Simulation summary

DFT (r2SCAN) gives La₇Y (P6̄m2) a formation energy from the elements of 0.03 eV/atom.
r2SCAN+rVV10 predicts that BaGeS₂ (P2₁/c) has a formation energy from the elements of -1.42 eV/atom.
DFT (r2SCAN) gives GdNiGa₄ (Cmcm) a formation energy from the elements of -0.56 eV/atom.
DFT (r2SCAN) predicts that Ca2MgIn2 (P4/mbm) has a formation energy from the elements of -0.42 eV/atom.